Calculated properties

## Co interstitial in a-LaAlO$_{3}$, charge -1, Fermi level at mid-gap, mean over cells' lowest sites
r2SCAN+rVV10 on r2SCAN geometries results
remark: not checked against measurements; a learned potential made the glass
solution energy (against bulk Co): 3.98 eV
solution energy (against a free Co atom): -0.91 eV